DFT results

| Compound | Symmetry | Theory | Cell volume per atom [Å³ per atom] |
|---|---|---|---|
| AlGa<sub>2</sub>InSb<sub>4</sub> | P3m1 | PET-MAD-S 1.6 (machine-learned potential) | 30.5 |